Formula, Symmetry, Case, Method, Result
NaAg7O4 (sodium silver oxide), R-3m, -, MACE-MPA-0 (machine-learned potential), incompressibility 52 GPa
CaCl2 (calcium chloride), -, "freestanding sheet, +2.4% equibiaxial in-plane strain", r²SCAN, conduction band minimum below the vacuum level 1.99 eV
GeSi2C3, P63mc, -, GGA-PBE, cell length a 3.148 Å; unit-cell parameter c 15.45 Å; volumetric mass density 4.128 g/cm^3; average nearest-neighbor distance 1.906 Å; minimum first-shell coordination distance d_min of Si 1.883 Å; maximum distance from Si to its first-shell neighbors 1.919 Å
beta-LiPb, Pm-3m, -, MACE-MPA-0 (machine-learned potential), VRH shear modulus G 14.57 GPa; VRH-averaged elastic modulus E 37.68 GPa; elastic stiffness constant C11 42.44 GPa; elastic stiffness constant C12 24.24 GPa; elastic stiffness constant C44 19.98 GPa; Hill-averaged Poisson ratio 0.293